Within r2SCAN meta-GGA, Zr2InC MAX phase [P63/mmc] is found to have a ρ_ph(300 K) along the best-conducting direction (r2SCAN) of 11.04 μΩ cm.

CaPr2Si2 [P4/mbm] was studied in r2SCAN meta-GGA, where its ρ_ph(300 K) along the best-conducting direction (r2SCAN) equals 58.02 μΩ cm, its ρ_max/ρ_min over crystal directions in r2SCAN equals 1.81, its r2SCAN electron-phonon resistivity at 77 K in the Ziman approximation equals 11.07 μΩ cm, its r2SCAN relative temperature coefficient of the electron-phonon resistivity, d(ln ρ)/dT, at 300 K equals 0.361 % per K, its electron transport lifetime τ_tr at 300 K (Drude model, r2SCAN) equals 16.2 fs and its ħω_p (r²SCAN) equals 2.10 eV.